First-principles data

We ran transition-state theory on optB88-vdW//r²SCAN+rVV10 on the reaction Hf(NMe2)4 → HfC8H24N4(H)* (in which the surface's O-H bond parts, with what it took from the surface in brackets; Hf(NMe2)4 = tetrakis(dimethylamido)hafnium) at a full inhibitor layer of HCOOH (bound by HCOOH + OH* → CHO2* + H2O; 6.7 per nm²), less one molecule per cell, on a-HfO2 (6.7 OH/nm²) (1.19 nm² supercell, gas pressure 10 Pa) (remark: not checked against measurements; an unconfirmed saddle; one patch of a glass that a learned potential made; with estimated vibrations) and found that its decadic logarithm of the rate coefficient in s⁻¹ for reaction out of the adsorbed state at 250 °C is 4.9.